First-principles data

According to r²SCAN, Sn2Mn3 (Pnma) (remark: without LO-TO splitting) has a top optical phonon of 250 cm⁻¹.

According to r2SCAN+U, VMnBiO5 (P-1) (at 600 K) has a lattice thermal conductivity within one 100 nm grain (a) of 1.5 W/(m K), a lattice thermal conductivity within one 100 nm grain (b) of 1.4 W/(m K) and a lattice thermal conductivity within one 100 nm grain (c) of 1.7 W/(m K).

According to r²SCAN, Al2Y6SiS14 (P3) has a highest polar longitudinal frequency of 551 cm-1.

According to r2SCAN+U, Sr3CoRhO6 (C2/c) (at 300 K) has a frequency below which heat is carried in 100 nm grains (50%) of 70 cm-1 and a frequency below which heat is carried in 100 nm grains (90%) of 211 cm-1.

According to r²SCAN, Ta2O5 (C2/m) (at 300 K) has a median speed (heat carriers along the worst direction) of 2.9 km/s and a median lifetime (heat carriers along the worst direction) of 5.4 ps.

At the HSE06+SOC level, electrons in Rb2CuTaS4 (Fddd) shows a Seebeck coefficient at 600 K (doping 1e+18 per cm³) of -732 μV/K, a Seebeck coefficient at 600 K (doping 1e+19 per cm³) of -534 μV/K, a Seebeck coefficient at 600 K (doping 1e+20 per cm³) of -335 μV/K and a Seebeck coefficient at 600 K (doping 1e+21 per cm³) of -131 μV/K.

At the r2SCAN+SOC level, perovskite BiSrO3 (remark: The undoped crystal's own electrons and holes change the coefficient by 10 μV/K or more up to 10¹⁸ per cm³ at 600 K and up to 10¹⁹ at 900 K, and the second set's often at heavier doping and lower temperature too. Those values, of which some even have their sign reversed, hang on the gap, and on giving electrons and holes the same relaxation time. r2SCAN usually makes a gap too narrow. HSE06 gives these bands a gap of 1.06 eV) shows a undoped Seebeck coefficient (best conducting, 600 K) of -235 μV/K, a undoped Seebeck coefficient (best conducting, 900 K) of -182 μV/K, a undoped Seebeck coefficient (second, 600 K) of -8 μV/K, a undoped Seebeck coefficient (second, 900 K) of -27 μV/K, a undoped Seebeck coefficient (third, 600 K) of -359 μV/K and a undoped Seebeck coefficient (third, 900 K) of -227 μV/K.

According to HSE06+SOC, ZnHgTe2 (I-42d) has a undoped Seebeck coefficient with scattering by density of states (600 K) of -653 μV/K and a undoped Seebeck coefficient with scattering by density of states (900 K) of -431 μV/K.